* HfZrSiGeO8 (I-4m2, no. 119): r2SCAN (remark: doubtful: it includes the strain energy of another functional's geometry) energy of formation -3.15 eV/atom
* TaNbP2 (Imm2): PET-MAD-S 1.6 (machine-learned potential) energy of formation -1.06 eV/atom
* BaSr2PbO (P4/mmm, no. 123): PBE energy of formation -1.41 eV/atom
* Cd2MgZnSe4 (Pm, no. 6): r2SCAN (remark: doubtful: it includes the strain energy of another functional's geometry) energy of formation -0.94 eV/atom
* ScTaMo4 (F-43m, no. 216): SevenNet-l3i5 (machine-learned potential) energy of formation -0.11 eV/atom
* 3R-CaSi2 (R-3m, no. 166): SevenNet-0 (machine-learned potential) energy of formation -0.39 eV/atom; vs experimental value: CaSi2 (C12, R-3m): formation enthalpy -151 kJ/mol (298 K)
* NbMoS3 (P2_1/m, no. 11): LAK (remark: doubtful: it includes the strain energy of another functional's geometry) energy of formation -1.05 eV/atom
* θ-Al2O3 (C2/m): LDA (remark: doubtful: it includes the strain energy of another functional's geometry) energy of formation -3.44 eV/atom; vs experimental value: Al2O3 (α, R-3c): formation enthalpy -1675.7 kJ/mol
* PbSbAsO6 (P312, no. 149): MS2 (remark: doubtful: it includes the strain energy of another functional's geometry) energy of formation -1.36 eV/atom
* 2H-WTe2: r2SCAN (remark: doubtful: it includes the strain energy of another functional's geometry) energy of formation -0.08 eV/atom; vs experimental value: WTe2 (Pmn21): formation enthalpy -38 kJ/mol, or -0.131 eV/atom (single crystal, 298.15 K, fluorine combustion calorimetry)
* 3R-NbS2 (R3m, no. 160): LDA (remark: doubtful: it includes the strain energy of another functional's geometry) energy of formation -1.24 eV/atom; vs experimental value: NbS2 (phase not stated): formation enthalpy -356 kJ/mol (298.15 K)
* In4AsP3 (P-43m, no. 215): LDA energy of formation -0.21 eV/atom